{"formula": "zincblende ZnSe", "sg": "No. 216", "case": "uniaxial strain ∥ [110]: +4.5%, transverse dimensions constant", "measured": "unstrained ZnSe (F-43m): band gap = 2.8 eV (0 K)", "xc": "HSEsol", "calculated energy band gap [eV]": 1.97}
{"formula": "Cu3Ir", "sg": "No. 139", "xc": "HSE06", "calculated energy band gap [eV]": 0.00}
{"formula": "wurtzite SiGe", "sg": "P63mc", "case": "at 4 GPa", "measured": "Si0.5Ge0.5 (alloy, amorphous): optical gap = 1.43 eV (film, hydrogenated a-Si,Ge:H, about 50 at.% Ge, magnetron sputtered, Tauc plot)", "xc": "GFN1-xTB (tight binding)", "calculated energy band gap [eV]": 0.39}
{"formula": "TiV2Ru", "sg": "F-43m", "case": "at 6 GPa", "xc": "LAK", "calculated energy band gap [eV]": 0.00}